{"compound": "C2 Ga1 O1 Ti4", "space_group": "P-6m2", "method": "MACE-MPA-0 (machine-learned potential)", "lowest zone-centre optic mode frequency (negative when imaginary) [cm^-1]": 78.01}
{"compound": "Na2 Ni3 O4", "space_group": "Immm", "method": "MACE-MPA-0 (machine-learned potential)", "lowest zone-centre optic mode frequency (negative when imaginary) [cm^-1]": 61.29}
{"compound": "As1 Ir1 Zr1", "space_group": "P4/nmm", "method": "PET-OMat-S (machine-learned potential)", "lowest zone-centre optic mode frequency (negative when imaginary) [cm^-1]": 78.67}
{"compound": "InPS3Se", "space_group": "P1", "method": "PET-OMat-S (machine-learned potential)", "lowest zone-centre optic mode frequency (negative when imaginary) [cm^-1]": 51.19}
{"compound": "Ti6Sc2N", "space_group": "P-3m1", "method": "PET-OMAD-S (machine-learned potential)", "lowest zone-centre optic mode frequency (negative when imaginary) [cm^-1]": 123.0}
{"compound": "Cu1 Mo1 Pd1 Pt1", "space_group": "F-43m", "method": "EAM (force field)", "lowest zone-centre optic mode frequency (negative when imaginary) [cm^-1]": 119.5}
{"compound": "Al6N5Sb", "space_group": "R3", "method": "GGA-PBEsol", "lowest zone-centre optic mode frequency (negative when imaginary) [cm^-1]": 124.4}
{"compound": "Sc5NbRu8In2", "space_group": "P2/m", "method": "GGA-PBEsol", "lowest zone-centre optic mode frequency (negative when imaginary) [cm^-1]": 96.61}
{"compound": "Al1 Co1 In1 Se4", "space_group": "I-4", "method": "SevenNet-0 (machine-learned potential)", "lowest zone-centre optic mode frequency (negative when imaginary) [cm^-1]": 60.17}
{"compound": "Ag3 C6 Cd1 K1 N6", "space_group": "P312", "method": "MACE-MPA-0 (machine-learned potential)", "remark": "doubtful: it relaxed to a cell whose proportions differ from the given one's by over 8%", "lowest zone-centre optic mode frequency (negative when imaginary) [cm^-1]": 35.07}
{"compound": "C2H7ClN4O5", "space_group": "P21/c", "system": "at 4 GPa", "method": "rVV10", "lowest zone-centre optic mode frequency (negative when imaginary) [cm^-1]": 69.89}
{"compound": "Ca1 Se4 Sr3", "space_group": "Pm-3m", "system": "applied [110]–[001] shear of +3.38%", "method": "GGA-PBEsol", "lowest zone-centre optic mode frequency (negative when imaginary) [cm^-1]": 64.11, "orientationally averaged electronic relative permittivity εr,∞": 5.535, "static refractive index n(0) averaged over directions": 2.353}
{"compound": "C1 In1 Sc2 Y1", "space_group": "P4/mmm", "method": "GGA-PBEsol", "lowest zone-centre optic mode frequency (negative when imaginary) [cm^-1]": 104.0}
{"compound": "As1 Ga2 P1", "space_group": "Cm", "system": "biaxial ε∥ = +1%, (010) plane", "method": "r²SCAN", "lowest zone-centre optic mode frequency (negative when imaginary) [cm^-1]": 70.95, "orientationally averaged electronic relative permittivity εr,∞": 10.52, "static refractive index n(0) averaged over directions": 3.243}
{"compound": "Cd2 S3 Sn1", "space_group": "P-3m1", "method": "MACE-MPA-0 (machine-learned potential)", "lowest zone-centre optic mode frequency (negative when imaginary) [cm^-1]": 53.32}
{"compound": "Cd6 Hg1 S3 Te4", "space_group": "R3m", "method": "Stillinger-Weber (force field)", "lowest zone-centre optic mode frequency (negative when imaginary) [cm^-1]": 24.73}
{"compound": "Fe4Co3Ni", "space_group": "Pmmm", "method": "PET-OMat-S (machine-learned potential)", "lowest zone-centre optic mode frequency (negative when imaginary) [cm^-1]": 61.13}
{"compound": "Hg1 S4 Zn3", "space_group": "P3m1", "system": "biaxial ε∥ = -1%, (0001) plane", "method": "GGA-PBEsol", "lowest zone-centre optic mode frequency (negative when imaginary) [cm^-1]": 29.19}
{"compound": "Al3 Fe2 Ni1 U3", "space_group": "P-62m", "method": "MACE-MPA-0 (machine-learned potential)", "lowest zone-centre optic mode frequency (negative when imaginary) [cm^-1]": -84.62}
{"compound": "Nb3HfO8", "space_group": "Pmmm", "method": "MACE-MPA-0 (machine-learned potential)", "lowest zone-centre optic mode frequency (negative when imaginary) [cm^-1]": 34.21}
{"compound": "Mn3CoPtNi7", "space_group": "Pmm2", "method": "PET-OMat-S (machine-learned potential)", "lowest zone-centre optic mode frequency (negative when imaginary) [cm^-1]": 95.08}
{"compound": "Cd3 Mg1 Se3 Te1", "space_group": "Amm2", "method": "r²SCAN", "lowest zone-centre optic mode frequency (negative when imaginary) [cm^-1]": 30.47}
{"compound": "Pb6 S2 Se1 Te3", "space_group": "C2/m", "method": "SevenNet-0 (machine-learned potential)", "lowest zone-centre optic mode frequency (negative when imaginary) [cm^-1]": 27.77}
{"compound": "Ag3 Cu2 Mn3", "space_group": "Immm", "method": "PET-OMat-S (machine-learned potential)", "lowest zone-centre optic mode frequency (negative when imaginary) [cm^-1]": 79.27}